Sn3GeS4Se4 (space group P3m1, No. 156); HSE06@PBE; calculated E_g (direct) 1.157 eV
BiSbTe3 (space group R3m), sheet, 2 layers; DFT-LDA; calculated E_g (direct) 0.504 eV